* orthorhombic LaLuTiO5 in No. 62: r2SCAN, Reuss's bound at 300 K r2SCAN Reuss-averaged bulk modulus at 300 K 121.7 GPa